Relaxed structures from a DFT study of vanadium (V, which isn't a vacancy) on Si's site next to a vacancy of C in SiC (P63mc)

They can include metastable forms and reference structures, such as a clean host or a free molecule. Learned potentials proposed many of the starting structures, and made any amorphous part.

A periodic cell (C199Si199V, charge +1, net moment 2 μB), relaxed in HSEsol:
399
Lattice="15.3109 0 0 -7.6554 13.2596 0 0 0 20.0429" pbc="T T T"
Si -3.063 10.619 0.014
Si -4.585 13.255 0.014
Si -1.541 13.255 0.014
C 3.035 0.016 1.897
C 6.151 0.016 1.897
C 9.196 -0.001 1.879
C 12.248 0.001 1.877
C 15.301 -0.001 1.878
C -1.532 2.653 1.878
C 1.526 2.661 1.878
C 4.593 2.658 1.878
C 7.659 2.661 1.879
C 10.717 2.653 1.878
C -3.063 5.304 1.878
C -0.001 5.304 1.877
C 3.062 5.306 1.878
C 6.124 5.306 1.878
C 9.186 5.304 1.877
C -1.526 7.948 1.878
C 10.711 7.948 1.878
C 1.532 7.955 1.878
C 4.593 7.956 1.878
C 7.653 7.955 1.878
C -3.063 10.577 1.897
C 0.005 10.605 1.878
C 3.063 10.607 1.878
C 6.122 10.607 1.878
C 9.181 10.605 1.878
Si -0.002 1.769 2.499
Si 3.058 1.776 2.49
Si 6.127 1.776 2.49
Si 9.187 1.769 2.499
Si 12.248 1.768 2.501
Si -1.531 4.42 2.501
Si 1.53 4.425 2.5
Si 4.593 4.425 2.5
Si 7.655 4.425 2.5
Si 10.717 4.42 2.501
Si -3.063 7.071 2.499
Si 0.003 7.07 2.5
Si 3.063 7.073 2.502
Si 6.123 7.073 2.502
Si 9.182 7.07 2.5
Si -4.599 9.717 2.49
Si -1.527 9.717 2.49
Si 1.535 9.722 2.5
Si 4.593 9.723 2.502
Si 7.651 9.722 2.5
Si -6.133 12.375 2.49
Si 0.008 12.375 2.49
Si 3.066 12.374 2.5
Si 6.12 12.374 2.5
V -3.063 12.376 2.766
C 0.002 1.767 4.389
C 3.076 1.77 4.385
C 6.11 1.77 4.385
C 9.184 1.767 4.389
C 12.248 1.768 4.389
C -1.531 4.421 4.389
C 1.534 4.421 4.389
C 4.593 4.423 4.389
C 7.651 4.421 4.389
C 10.717 4.421 4.389
C -3.063 7.075 4.389
C 0.001 7.075 4.389
C 3.062 7.073 4.39
C 6.123 7.073 4.39
C 9.184 7.075 4.389
C -4.602 9.736 4.385
C -1.523 9.735 4.385
C 1.533 9.723 4.389
C 4.593 9.723 4.39
C 7.652 9.723 4.389
C -6.119 12.363 4.385
C -0.006 12.363 4.385
C 3.06 12.373 4.389
C 6.125 12.373 4.389
Si 3 0.036 5.028
Si 6.186 0.036 5.028
Si 9.197 0.007 5.014
Si 12.248 0.003 5.011
Si 15.299 0.007 5.014
Si 1.519 2.658 5.014
Si 4.593 2.669 5.017
Si 7.666 2.658 5.014
Si 10.719 2.654 5.009
Si 13.777 2.654 5.009
Si -0.003 5.303 5.011
Si 3.063 5.308 5.011
Si 6.123 5.308 5.011
Si 9.188 5.303 5.011
Si 12.248 5.302 5.009
Si -1.532 7.943 5.014
Si 10.717 7.944 5.014
Si 1.534 7.955 5.011
Si 4.593 7.956 5.01
Si 7.651 7.955 5.011
Si -3.063 10.537 5.028
Si 0.014 10.6 5.017
Si 3.065 10.605 5.011
Si 6.121 10.605 5.011
Si 9.171 10.6 5.017
C 0.001 -0.001 6.888
C 9.184 -0.001 6.888
C 12.248 0 6.889
C -1.531 2.652 6.888
C 1.532 2.651 6.888
C 4.593 2.654 6.89
C 7.653 2.651 6.888
C 10.716 2.652 6.888
C -3.063 5.305 6.888
C 0 5.304 6.889
C 3.062 5.305 6.889
C 6.124 5.305 6.889
C 9.186 5.304 6.889
C -4.594 7.958 6.888
C -1.531 7.958 6.888
C 1.531 7.956 6.889
C 4.593 7.956 6.889
C 7.654 7.956 6.889
C -3.063 10.623 6.878
C 0.001 10.607 6.89
C 3.062 10.608 6.889
C 6.123 10.608 6.889
C 9.184 10.607 6.89
C -4.581 13.252 6.878
C -1.545 13.252 6.878
Si 1.523 0.889 7.517
Si 4.593 0.895 7.522
Si 7.663 0.889 7.517
Si 10.719 0.886 7.519
Si 13.777 0.886 7.519
Si -0.003 3.538 7.519
Si 3.061 3.541 7.52
Si 6.125 3.541 7.52
Si 9.189 3.538 7.519
Si 12.248 3.536 7.517
Si -1.532 6.185 7.519
Si 1.531 6.189 7.519
Si 4.593 6.19 7.519
Si 7.654 6.189 7.519
Si 10.717 6.185 7.519
Si -3.063 8.831 7.517
Si 0.003 8.837 7.52
Si 3.063 8.839 7.519
Si 6.122 8.839 7.519
Si 9.182 8.837 7.52
Si -4.603 11.487 7.522
Si -1.523 11.487 7.522
Si 1.535 11.49 7.52
Si 4.593 11.491 7.519
Si 7.65 11.49 7.52
C 1.534 0.882 9.397
C 4.593 0.884 9.398
C 7.651 0.882 9.397
C 10.716 0.884 9.401
C 13.78 0.884 9.401
C 0 3.536 9.401
C 3.062 3.537 9.401
C 6.123 3.537 9.401
C 9.185 3.536 9.401
C 12.248 3.536 9.401
C -1.532 6.189 9.401
C 1.531 6.188 9.402
C 4.593 6.188 9.402
C 7.655 6.188 9.402
C 10.717 6.189 9.401
C -3.063 8.844 9.397
C 0 8.84 9.401
C 3.062 8.84 9.402
C 6.124 8.84 9.402
C 9.186 8.84 9.401
C -4.593 11.492 9.398
C -1.532 11.492 9.398
C 1.531 11.492 9.401
C 4.593 11.492 9.402
C 7.655 11.492 9.401
Si 3.062 0 10.024
Si 6.123 0 10.024
Si 9.187 -0.001 10.022
Si 12.248 0 10.023
Si 15.309 -0.001 10.022
Si -1.532 2.652 10.023
Si 1.531 2.654 10.022
Si 4.593 2.655 10.024
Si 7.654 2.654 10.022
Si 10.717 2.652 10.023
Si -3.063 5.304 10.023
Si 0 5.305 10.023
Si 3.062 5.306 10.024
Si 6.124 5.306 10.024
Si 9.185 5.305 10.023
Si -1.53 7.956 10.022
Si 1.532 7.956 10.024
Si 4.593 7.956 10.023
Si 7.654 7.956 10.024
Si 10.716 7.956 10.022
Si -3.063 10.609 10.024
Si 0.001 10.607 10.024
Si 3.063 10.607 10.024
Si 6.123 10.607 10.024
Si 9.184 10.607 10.024
C 0 0.001 11.899
C 3.062 0 11.899
C 6.123 0 11.899
C 9.185 0.001 11.899
C 12.248 0.001 11.9
C -1.532 2.652 11.9
C 1.531 2.651 11.899
C 4.593 2.651 11.9
C 7.655 2.651 11.899
C 10.717 2.652 11.9
C -3.063 5.304 11.9
C -0.001 5.304 11.9
C 3.062 5.304 11.901
C 6.124 5.304 11.901
C 9.186 5.304 11.9
C -4.593 7.957 11.899
C -1.532 7.957 11.899
C 1.53 7.956 11.901
C 4.593 7.956 11.901
C 7.655 7.956 11.901
C -6.124 10.608 11.9
C -3.063 10.609 11.899
C -0.001 10.608 11.9
C 3.061 10.608 11.901
C 6.124 10.608 11.901
Si -0.001 1.768 12.528
Si 3.061 1.768 12.529
Si 6.124 1.768 12.529
Si 9.186 1.768 12.528
Si 12.248 1.768 12.528
Si -1.532 4.42 12.528
Si 1.53 4.42 12.528
Si 4.593 4.42 12.529
Si 7.655 4.42 12.528
Si 10.717 4.42 12.528
Si -3.063 7.072 12.528
Si -0.001 7.072 12.528
Si 3.062 7.072 12.529
Si 6.124 7.072 12.529
Si 9.186 7.072 12.528
Si -4.594 9.724 12.529
Si -1.532 9.724 12.529
Si 1.531 9.724 12.529
Si 4.593 9.724 12.529
Si 7.655 9.724 12.529
Si -6.125 12.376 12.529
Si -3.063 12.376 12.529
Si 0 12.376 12.529
Si 3.062 12.376 12.528
Si 6.124 12.376 12.528
C 0 1.768 14.412
C 3.062 1.768 14.413
C 6.124 1.768 14.413
C 9.186 1.768 14.412
C 12.248 1.768 14.412
C -1.532 4.42 14.412
C 1.53 4.42 14.412
C 4.593 4.419 14.413
C 7.655 4.42 14.412
C 10.717 4.42 14.412
C -3.063 7.072 14.412
C -0.001 7.072 14.412
C 3.061 7.072 14.412
C 6.124 7.072 14.412
C 9.187 7.072 14.412
C -4.593 9.724 14.413
C -1.532 9.724 14.413
C 1.53 9.724 14.413
C 4.593 9.724 14.412
C 7.656 9.724 14.413
C -6.124 12.376 14.413
C -3.063 12.376 14.413
C -0.001 12.376 14.413
C 3.061 12.376 14.412
C 6.124 12.376 14.412
Si 0 0.001 15.032
Si 3.062 0 15.034
Si 6.123 0 15.034
Si 9.186 0.001 15.032
Si 12.248 0.001 15.031
Si -1.532 2.652 15.031
Si 1.53 2.652 15.032
Si 4.593 2.652 15.033
Si 7.655 2.652 15.032
Si 10.717 2.652 15.031
Si -3.063 5.304 15.031
Si -0.001 5.304 15.031
Si 3.061 5.304 15.031
Si 6.124 5.304 15.031
Si 9.186 5.304 15.031
Si -4.593 7.956 15.032
Si -1.532 7.956 15.032
Si 1.53 7.956 15.031
Si 4.593 7.956 15.031
Si 7.655 7.956 15.031
Si -6.124 10.608 15.033
Si -3.063 10.608 15.034
Si -0.001 10.608 15.033
Si 3.061 10.608 15.031
Si 6.124 10.608 15.031
C 0 0.001 16.912
C 3.062 0 16.914
C 6.123 0 16.914
C 9.185 0.001 16.912
C 12.248 0 16.911
C -1.532 2.652 16.91
C 1.531 2.651 16.912
C 4.593 2.651 16.913
C 7.655 2.651 16.912
C 10.717 2.652 16.91
C -3.063 5.304 16.91
C -0.001 5.304 16.911
C 3.062 5.304 16.911
C 6.124 5.304 16.911
C 9.186 5.304 16.911
C -4.593 7.957 16.912
C -1.532 7.957 16.912
C 1.53 7.956 16.911
C 4.593 7.956 16.911
C 7.655 7.956 16.911
C -6.124 10.609 16.913
C -3.063 10.609 16.914
C -0.001 10.609 16.913
C 3.061 10.608 16.911
C 6.124 10.608 16.911
Si 1.532 0.883 17.54
Si 4.593 0.884 17.541
Si 7.653 0.883 17.54
Si 10.717 0.885 17.536
Si 13.779 0.885 17.536
Si -0.001 3.536 17.536
Si 3.062 3.536 17.537
Si 6.124 3.536 17.537
Si 9.186 3.536 17.536
Si 12.248 3.536 17.536
Si -1.532 6.188 17.536
Si 1.53 6.188 17.536
Si 4.593 6.188 17.536
Si 7.655 6.188 17.536
Si 10.717 6.188 17.536
Si -3.063 8.842 17.54
Si -0.001 8.84 17.537
Si 3.062 8.84 17.536
Si 6.124 8.84 17.536
Si 9.186 8.84 17.537
Si -4.593 11.492 17.541
Si -1.532 11.492 17.541
Si 1.53 11.492 17.537
Si 4.593 11.492 17.536
Si 7.655 11.492 17.537
C 1.535 0.882 19.428
C 4.593 0.884 19.429
C 7.651 0.882 19.428
C 10.717 0.885 19.422
C 13.779 0.885 19.422
C -0.001 3.536 19.422
C 3.061 3.537 19.423
C 6.124 3.537 19.423
C 9.186 3.536 19.422
C 12.248 3.536 19.423
C -1.532 6.188 19.422
C 1.53 6.188 19.422
C 4.593 6.188 19.422
C 7.655 6.188 19.422
C 10.717 6.188 19.422
C -3.063 8.845 19.428
C 0 8.84 19.423
C 3.062 8.84 19.422
C 6.124 8.84 19.422
C 9.186 8.84 19.423
C -4.593 11.492 19.429
C -1.532 11.492 19.429
C 1.531 11.492 19.423
C 4.593 11.492 19.422
C 7.654 11.492 19.423
Si 0 0.001 20.038
Si 9.186 0.001 20.038
Si 12.248 0 20.038
Si -1.532 2.652 20.038
Si 1.53 2.652 20.038
Si 4.593 2.653 20.038
Si 7.655 2.652 20.038
Si 10.717 2.652 20.038
Si -3.063 5.304 20.038
Si -0.001 5.304 20.038
Si 3.062 5.305 20.039
Si 6.124 5.305 20.039
Si 9.186 5.304 20.038
Si -4.594 7.956 20.038
Si -1.532 7.956 20.038
Si 1.531 7.956 20.039
Si 4.593 7.956 20.039
Si 7.654 7.956 20.039
Si 0 10.607 20.038
Si 3.062 10.608 20.039
Si 6.123 10.608 20.039
Si 9.185 10.608 20.038

A periodic cell (C199Si199V, net moment 1 μB), relaxed in HSEsol:
399
Lattice="15.3109 0 0 -7.6554 13.2596 0 0 0 20.0429" pbc="T T T"
Si 0.003 0 0.001
Si 9.189 0.003 -0.001
Si 1.534 2.65 0.002
Si -1.529 2.653 -0.002
Si 4.595 2.651 0.003
Si 7.659 2.653 -0.001
Si -3.06 5.306 -0.002
Si 0.001 5.305 -0.001
Si 3.063 5.304 -0.001
Si 6.125 5.303 -0.001
Si -4.592 7.958 0.001
Si -1.531 7.96 0.002
Si 1.531 7.957 -0.001
Si 4.593 7.956 -0.002
Si 7.655 7.955 -0.001
Si -6.125 10.607 0.003
Si -3.064 10.626 0.043
Si 0 10.61 0.003
Si 3.062 10.609 -0.001
Si 6.123 10.608 -0.001
Si -4.579 13.249 0.043
Si -1.541 13.254 0.046
C 3.047 0.005 1.926
C 6.158 0.02 1.93
C 9.207 0.003 1.876
C 12.253 0.002 1.876
C -1.528 2.653 1.879
C 1.532 2.659 1.883
C 4.596 2.657 1.879
C 7.668 2.668 1.876
C 10.724 2.656 1.877
C -3.059 5.307 1.879
C 0.002 5.305 1.88
C 3.063 5.306 1.879
C 6.125 5.305 1.879
C 9.19 5.307 1.876
C -1.525 7.953 1.883
C 1.533 7.956 1.879
C 4.592 7.955 1.879
C 7.652 7.953 1.879
C 10.711 7.95 1.88
C -3.066 10.593 1.926
C 0.006 10.608 1.879
C 3.064 10.608 1.879
C 6.12 10.606 1.879
C 9.178 10.603 1.881
C 7.647 13.257 1.88
Si 0.003 1.766 2.503
Si 3.065 1.766 2.501
Si 6.14 1.785 2.504
Si 9.192 1.772 2.501
Si 12.252 1.769 2.503
Si -1.529 4.422 2.503
Si 1.533 4.422 2.503
Si 4.594 4.421 2.503
Si 7.661 4.427 2.503
Si 10.72 4.423 2.503
Si -3.063 7.076 2.503
Si 0.002 7.073 2.503
Si 3.062 7.072 2.504
Si 6.122 7.071 2.504
Si 9.184 7.07 2.503
Si -4.601 9.719 2.505
Si -1.531 9.728 2.501
Si 1.532 9.724 2.503
Si 4.591 9.722 2.504
Si 7.649 9.72 2.503
Si -6.132 12.372 2.505
Si 0.022 12.381 2.504
Si 3.071 12.377 2.503
Si 6.121 12.374 2.503
V -3.046 12.385 2.882
C 3.088 1.738 4.389
C 0.003 1.762 4.391
C 6.145 1.81 4.384
C 9.196 1.774 4.389
C 12.254 1.769 4.39
C -1.529 4.421 4.39
C 1.536 4.412 4.391
C 4.59 4.418 4.39
C 7.661 4.43 4.389
C 10.721 4.424 4.39
C -3.066 7.078 4.391
C -0.005 7.08 4.391
C 3.058 7.069 4.391
C 6.117 7.067 4.39
C 9.178 7.068 4.39
C -4.635 9.703 4.392
C 1.528 9.722 4.39
C 4.585 9.72 4.39
C 7.635 9.712 4.39
C -1.545 9.762 4.389
C -6.164 12.35 4.392
C 0.047 12.372 4.384
C 3.074 12.376 4.389
C 6.116 12.371 4.39
Si 6.144 0.011 4.906
Si 9.207 0.007 5.01
Si 12.25 0.002 5.011
Si 1.535 2.638 5.011
Si -1.528 2.653 5.009
Si 4.605 2.653 5.009
Si 7.671 2.666 5.01
Si 10.724 2.656 5.008
Si -3.06 5.307 5.009
Si -0.001 5.304 5.01
Si 3.063 5.303 5.01
Si 6.123 5.301 5.008
Si 9.188 5.305 5.011
Si 7.645 7.948 5.01
Si 10.705 7.942 5.014
Si -1.542 7.966 5.011
Si 1.53 7.957 5.01
Si 4.588 7.953 5.009
Si -3.124 10.603 4.984
Si 0.007 10.618 5.009
Si 3.059 10.608 5.008
Si 6.112 10.603 5.01
Si 9.153 10.589 5.014
Si -4.629 13.208 4.984
Si 7.637 13.257 5.014
C -1.544 13.252 6.829
C 9.19 0.002 6.887
C 12.248 0.001 6.891
C 1.534 2.647 6.887
C 4.594 2.65 6.885
C -1.529 2.652 6.889
C 7.658 2.654 6.887
C 10.72 2.654 6.889
C -3.061 5.306 6.889
C 0 5.304 6.889
C 3.061 5.302 6.889
C 6.123 5.302 6.889
C 9.187 5.303 6.891
C -1.534 7.962 6.887
C 1.529 7.956 6.889
C 4.59 7.954 6.89
C 7.65 7.952 6.89
C 10.713 7.954 6.89
C -3.075 10.625 6.861
C -0.002 10.61 6.885
C 3.059 10.608 6.889
C 6.118 10.606 6.89
C 9.175 10.602 6.891
C -4.585 13.24 6.861
C 7.651 13.257 6.89
Si 1.531 0.878 7.503
Si 4.598 0.877 7.492
Si 7.647 0.88 7.489
Si 10.718 0.887 7.517
Si 13.778 0.885 7.519
Si 0.001 3.535 7.515
Si 3.064 3.534 7.514
Si 6.125 3.534 7.514
Si 9.189 3.535 7.517
Si 12.25 3.537 7.516
Si -1.532 6.19 7.515
Si 1.531 6.188 7.516
Si 4.592 6.186 7.516
Si 7.653 6.185 7.517
Si 10.717 6.186 7.519
Si -3.067 8.843 7.503
Si -0.001 8.843 7.514
Si 3.06 8.84 7.516
Si 6.12 8.837 7.517
Si 9.179 8.835 7.519
Si -4.605 11.485 7.515
Si -1.535 11.499 7.492
Si 1.53 11.494 7.514
Si 4.589 11.492 7.517
Si 7.647 11.488 7.519
C 1.534 0.88 9.391
C 4.592 0.879 9.383
C 7.649 0.88 9.383
C 10.717 0.885 9.402
C 13.779 0.884 9.403
C 0.001 3.535 9.4
C 3.062 3.535 9.399
C 6.123 3.535 9.399
C 9.187 3.535 9.402
C 12.249 3.537 9.401
C -1.531 6.19 9.4
C 1.531 6.188 9.401
C 4.592 6.187 9.402
C 7.654 6.186 9.402
C 10.717 6.188 9.402
C -3.065 8.845 9.391
C -0.001 8.841 9.399
C 3.061 8.84 9.402
C 6.122 8.839 9.402
C 9.183 8.838 9.402
C -4.597 11.49 9.397
C -1.536 11.493 9.384
C 1.529 11.492 9.399
C 4.591 11.492 9.402
C 7.652 11.49 9.402
Si 0 -0.001 10.019
Si 6.122 -0.001 10.011
Si 9.182 0.001 10.014
Si 12.247 0 10.022
Si 1.532 2.65 10.017
Si 4.593 2.648 10.014
Si 7.654 2.648 10.014
Si -1.531 2.652 10.021
Si 10.718 2.652 10.021
Si -3.062 5.304 10.021
Si 0 5.304 10.02
Si 3.062 5.303 10.02
Si 6.123 5.302 10.021
Si 9.186 5.303 10.022
Si -4.594 7.957 10.019
Si -1.533 7.958 10.017
Si 1.53 7.956 10.02
Si 4.591 7.955 10.021
Si 7.653 7.954 10.022
Si -3.063 10.61 10.015
Si -0.004 10.61 10.014
Si 3.06 10.608 10.021
Si 6.121 10.607 10.022
Si 9.183 10.606 10.021
Si -4.592 13.258 10.015
C 0.001 0 11.898
C 3.063 -0.001 11.896
C 6.123 -0.001 11.893
C 9.184 0.001 11.896
C 12.248 0 11.9
C 1.531 2.65 11.897
C 4.593 2.649 11.896
C 7.655 2.65 11.896
C -1.531 2.652 11.9
C 10.718 2.652 11.9
C -3.062 5.304 11.9
C -0.001 5.304 11.899
C 3.061 5.303 11.9
C 6.123 5.302 11.9
C 9.186 5.304 11.9
C -4.593 7.957 11.898
C -1.533 7.957 11.897
C 1.529 7.956 11.9
C 4.592 7.955 11.901
C 7.654 7.955 11.901
C -6.125 10.608 11.9
C -3.063 10.609 11.896
C -0.003 10.609 11.896
C 3.06 10.608 11.9
C 6.123 10.607 11.901
Si 0 1.768 12.527
Si 3.062 1.767 12.526
Si 6.124 1.766 12.525
Si 9.186 1.768 12.526
Si 12.249 1.768 12.527
Si -1.531 4.42 12.527
Si 1.53 4.418 12.526
Si 4.593 4.417 12.526
Si 7.655 4.418 12.526
Si 10.718 4.42 12.527
Si -3.063 7.073 12.527
Si -0.002 7.072 12.526
Si 3.061 7.071 12.527
Si 6.123 7.071 12.528
Si 9.187 7.072 12.527
Si -4.593 9.725 12.527
Si -1.532 9.725 12.526
Si 1.528 9.725 12.526
Si 4.592 9.724 12.528
Si 7.655 9.724 12.529
Si -6.124 12.376 12.527
Si -3.062 12.376 12.526
Si -0.002 12.377 12.525
Si 3.06 12.377 12.526
Si 6.124 12.376 12.527
C 0.001 1.768 14.412
C 3.062 1.767 14.413
C 6.124 1.767 14.412
C 9.186 1.768 14.411
C 12.249 1.768 14.412
C -1.531 4.42 14.412
C 1.531 4.419 14.412
C 4.593 4.418 14.412
C 7.656 4.419 14.412
C 10.718 4.421 14.412
C -3.062 7.073 14.412
C -0.002 7.073 14.412
C 3.061 7.071 14.412
C 6.124 7.071 14.412
C 9.187 7.073 14.413
C -4.592 9.725 14.413
C -1.532 9.725 14.413
C 1.529 9.725 14.412
C 4.592 9.724 14.412
C 7.656 9.724 14.414
C -6.123 12.376 14.413
C -3.062 12.376 14.413
C -0.001 12.377 14.412
C 3.061 12.377 14.412
C 6.125 12.376 14.413
Si 0.002 0.001 15.034
Si 3.063 0 15.037
Si 6.124 0 15.036
Si 9.185 0.001 15.033
Si 12.249 0.001 15.031
Si 4.594 2.649 15.035
Si -1.53 2.652 15.032
Si 1.532 2.65 15.034
Si 7.655 2.651 15.033
Si 10.718 2.652 15.031
Si -3.062 5.305 15.032
Si 0 5.304 15.032
Si 3.062 5.303 15.032
Si 6.124 5.303 15.031
Si 9.187 5.304 15.031
Si -4.592 7.957 15.034
Si -1.532 7.958 15.034
Si 1.53 7.957 15.032
Si 4.593 7.956 15.032
Si 7.656 7.956 15.032
Si -6.123 10.609 15.035
Si -3.062 10.609 15.037
Si -0.002 10.61 15.035
Si 3.061 10.609 15.031
Si 6.124 10.608 15.032
C 0.003 0.001 16.914
C 3.065 -0.001 16.918
C 6.123 0 16.917
C 9.185 0.002 16.913
C 12.25 0.001 16.91
C 1.532 2.65 16.914
C 4.594 2.649 16.916
C -1.53 2.653 16.911
C 7.656 2.651 16.913
C 10.719 2.653 16.909
C -3.061 5.305 16.911
C 0 5.304 16.911
C 3.063 5.303 16.911
C 6.125 5.303 16.911
C 9.187 5.305 16.91
C -4.591 7.958 16.914
C -1.532 7.958 16.914
C 1.531 7.957 16.911
C 4.593 7.956 16.911
C 7.656 7.956 16.911
C -6.122 10.609 16.915
C -3.062 10.611 16.918
C -0.002 10.61 16.916
C 3.062 10.609 16.911
C 6.125 10.608 16.911
Si 1.536 0.882 17.549
Si 7.652 0.882 17.548
Si 10.718 0.885 17.537
Si 13.782 0.885 17.538
Si 0.002 3.536 17.539
Si 3.063 3.535 17.54
Si 6.125 3.535 17.54
Si 9.188 3.536 17.537
Si 12.25 3.537 17.537
Si -1.531 6.19 17.539
Si 1.532 6.188 17.538
Si 4.594 6.188 17.537
Si 7.656 6.188 17.537
Si 10.719 6.189 17.538
Si -3.062 8.846 17.549
Si 0 8.842 17.54
Si 3.062 8.841 17.537
Si 6.124 8.84 17.538
Si 9.187 8.841 17.54
Si 1.53 11.493 17.54
Si 4.593 11.493 17.537
Si 7.656 11.492 17.54
Si 4.594 0.881 17.553
Si -4.591 11.493 17.551
Si -1.533 11.494 17.553
C 1.541 0.879 19.437
C 4.595 0.881 19.441
C 7.65 0.881 19.435
C 10.72 0.887 19.42
C 13.782 0.885 19.422
C 0.003 3.536 19.424
C 3.064 3.536 19.425
C 6.126 3.536 19.424
C 9.19 3.537 19.42
C 12.252 3.538 19.422
C -1.53 6.191 19.424
C 1.532 6.189 19.423
C 4.594 6.188 19.423
C 7.656 6.188 19.422
C 10.72 6.19 19.422
C 0.001 8.842 19.425
C 3.062 8.841 19.423
C 6.124 8.84 19.423
C 9.186 8.84 19.425
C -3.062 8.851 19.437
C -4.593 11.492 19.438
C -1.533 11.495 19.441
C 1.532 11.493 19.424
C 4.593 11.493 19.422
C 7.655 11.491 19.425
Si 12.25 0.002 20.04
Si 10.72 2.654 20.04
Si 9.189 5.305 20.04
